Simulation summary

Formula & Space group & Method & Bulk modulus B_0 [GPa] \\
\hline
tetragonal CaPt3Ga4 & P4/mmm, no. 123 & DFT (PBEsol) & 118 \\
orthorhombic yttrium niobate & Cmmm, no. 65 & DFT (PBEsol) & 182 \\
Ag2SI4 & I4/m & DFT (PBEsol) & 13 \\
hexagonal TaRhCo & P63/mmc, no. 194 & DFT (PBEsol) & 272 \\